Simulation summary

At the r2SCAN level, KAlB₁₄ (Imma, #74) shows a b-axis hole mass m_h,b of 0.75 m_0, a m_h* along a of 1.1 m_0 and a m*_h,∥c of 1.4 m_0.